Calculated properties

PdPt₂NiSi₄ (#6) / revTPSS / density of electronic states g(E) within roughly 0.2 eV on either side of the Fermi level 0.292 states/eV per atom
body-centered cubic Al / LDA / density of electronic states g(E) within roughly 0.2 eV on either side of the Fermi level 0.418 states/eV per atom / average band velocity magnitude at E_F 16.18 10⁵ m/s
rutile MoO2 (P42/mnm) / rev-vdW-DF2 / density of electronic states g(E) within roughly 0.2 eV on either side of the Fermi level 0.342 states/eV per atom
TiNbAl2 (P4/mmm) / PW91 / density of electronic states g(E) within roughly 0.2 eV on either side of the Fermi level 0.669 states/eV per atom
beta-LiPb / PBE / density of electronic states g(E) within roughly 0.2 eV on either side of the Fermi level 0.358 states/eV per atom / average band velocity magnitude at E_F 13.53 10⁵ m/s / modulus of rigidity (Hill average) 11.79 GPa / VRH Young's modulus 31.60 GPa / elastic stiffness coefficient c11 44.23 GPa / elastic stiffness coefficient c12 27.28 GPa
Ti₄WCN₄ (#44) / r²SCAN / density of electronic states g(E) within roughly 0.2 eV on either side of the Fermi level 0.440 states/eV per atom
Ti₂CS₂ (#139) / PBEsol (remark: doubtful) / density of electronic states g(E) within roughly 0.2 eV on either side of the Fermi level 0.268 states/eV per atom
CdZnSeTe (#160) / PBEsol / density of electronic states g(E) within roughly 0.2 eV on either side of the Fermi level 0.328 states/eV per atom / average band velocity magnitude at E_F 5.407 10⁵ m/s